Computed values

| formula | space group | theory | remark | calculated band-gap energy [eV] |
|---|---|---|---|---|
| KCrO2 | R-3m | DFT (PBEsol) | not the ground state | 1.0 |